Computed values

ordered ZnS<sub>0.5</sub>Se<sub>0.5</sub> (No. 166) by LDA (remark: doubtful: it includes the strain energy of another functional's geometry) -> formation energy from the elements -0.55 eV per atom
SnSi<sub>2</sub> (No. 44) by PBE -> formation energy from the elements 0.15 eV per atom
CdNi<sub>2</sub>O<sub>4</sub> (No. 141) by PBE+U -> formation energy from the elements -1.10 eV per atom
RbTaO3 (R3m) by r2SCAN+D3(BJ)-ATM -> formation energy from the elements -2.87 eV per atom
Sn2CdTe3 (P-3m1) by PBE -> formation energy from the elements -0.28 eV per atom
Pb<sub>2</sub>ZrRuO<sub>6</sub> (No. 25) by LDA -> formation energy from the elements -2.03 eV per atom
Ge<sub>2</sub>SiN<sub>4</sub> (No. 122) by PET-MAD-S 1.6 (machine-learned potential) -> formation energy from the elements -0.49 eV per atom
ordered CsPbI<sub>1.5</sub>Br<sub>1.5</sub> (No. 25) by SevenNet-l3i5 (machine-learned potential) -> formation energy from the elements -1.25 eV per atom
Au<sub>2</sub>CuSn (No. 25) by PBE (remark: doubtful: it includes the strain energy of another functional's geometry) -> formation energy from the elements -0.01 eV per atom
NbSnC<sub>2</sub> (No. 164) by PET-OMAD-S (machine-learned potential) -> formation energy from the elements 0.47 eV per atom
BaSnRu2O6 (Imm2) by SevenNet-0 (machine-learned potential) -> formation energy from the elements -1.40 eV per atom
La2RuScO6 (I4/m) by PBE (remark: doubtful: it includes the strain energy of another functional's geometry) -> formation energy from the elements -2.72 eV per atom